Simulation summary

Q: What does r²SCAN give for Ga2Pd2MgLa [No. 164]?
A: The R(450 nm) is 47 %, the R(550 nm) is 57 %, the R(633 nm) is 65 % and the R(650 nm) is 65 %.